Ca$_{5}$Au$_{4}$Zn in #123 by DFT-r2SCAN -> resistivity–mean free path product along the worst axis 11.2 ×10⁻¹⁶ Ω m²
La5PtAg2 in Pbam by DFT-r2SCAN -> resistivity–mean free path product along the worst axis 44.5 ×10⁻¹⁶ Ω m²
YZr2Cu in Immm by DFT-r2SCAN -> resistivity–mean free path product along the worst axis 19.6 ×10⁻¹⁶ Ω m²
YAuGa$_{3}$ in #107 by DFT-r2SCAN -> resistivity–mean free path product along the worst axis 59.2 ×10⁻¹⁶ Ω m²
Pd5Si in Cm by DFT-r2SCAN -> resistivity–mean free path product along the worst axis 13.0 ×10⁻¹⁶ Ω m²
ZrTi2PdN in P4/mmm by DFT-r2SCAN -> resistivity–mean free path product along the worst axis 16.3 ×10⁻¹⁶ Ω m²
CaIr$_{2}$Al$_{9}$ in #141 by DFT-r2SCAN -> resistivity–mean free path product along the worst axis 37.7 ×10⁻¹⁶ Ω m²
LaY$_{3}$S$_{4}$ in #65 by DFT-r2SCAN -> resistivity–mean free path product along the worst axis 12.3 ×10⁻¹⁶ Ω m²
Hf$_{4}$NiSi in #97 by DFT-r2SCAN -> resistivity–mean free path product along the worst axis 17.5 ×10⁻¹⁶ Ω m²
MgNiIr$_{2}$B in #123 by DFT-r2SCAN -> resistivity–mean free path product along the worst axis 20.8 ×10⁻¹⁶ Ω m², transport spin polarization -48 %
TaRuIrGa in #119 by DFT-r2SCAN -> resistivity–mean free path product along the worst axis 87.7 ×10⁻¹⁶ Ω m²
Y$_{2}$ScSnC in #123 by DFT-r2SCAN -> resistivity–mean free path product along the worst axis 22.8 ×10⁻¹⁶ Ω m²
Hf$_{2}$TiNiPd$_{3}$As$_{4}$ in #6 by DFT-r2SCAN -> resistivity–mean free path product along the worst axis 381 ×10⁻¹⁶ Ω m²
Y$_{8}$RhGe$_{3}$Te$_{4}$ in #166 by r2SCAN+rVV10 -> resistivity–mean free path product along the worst axis 40.9 ×10⁻¹⁶ Ω m²
Ba$_{2}$ZnGa$_{3}$ in #69 by DFT-r2SCAN -> resistivity–mean free path product along the worst axis 87.5 ×10⁻¹⁶ Ω m²
HfTiMnRh in #99 by DFT-r2SCAN -> resistivity–mean free path product along the worst axis 46.2 ×10⁻¹⁶ Ω m²